clean (10-10)-oriented GaN surface, surface Ga atom (bonded to 3 N, and to O of the adsorbate; level with the adsorbate-free surface's top heavy atom) beside intact adsorbed N2O, θ = 1.01 nm⁻²; r²SCAN+rVV10; shortest Ga–N bond length 1.92 Å; longest Ga–N bond 1.94 Å; d(Ga–O_ads) 1.87 Å